{"formula": "Si/Ti-terminated TiSi(210) with one Ti atom 0.8 Å below the surface replaced by Mo", "case": "in the b < c < a setting", "xc": "rev-vdW-DF2", "height of the molybdenum atom over the uppermost atoms of the pristine surface [Å]": -0.94, "off-center displacement of Mo [Å]": 0.11, "nearest-neighbor Mo–Si distance [Å]": 2.44, "nearest-neighbor Mo–Ti distance [Å]": 3.10, "AIM atomic charge q_Mo [e]": 0.17, "maximum relaxation distance of any host atom [Å]": 0.08}
{"formula": "substitutional Mo replacing one N atom at a depth of 4.8 Å beneath the N-terminated ε-TaN(10-11) surface", "case": "Mo shifts off the site during geometry optimization", "xc": "rev-vdW-DF2", "remark": "metastable, as a structure with a displaced host atom lies over 1 eV lower", "height of the molybdenum atom over the uppermost atoms of the pristine surface [Å]": -4.32, "off-center displacement of Mo [Å]": 0.95, "nearest-neighbor Mo–Ta distance [Å]": 2.25, "nearest-neighbor Mo–N distance [Å]": 2.30, "AIM atomic charge q_Mo [e]": -0.40, "maximum relaxation distance of any host atom [Å]": 0.67}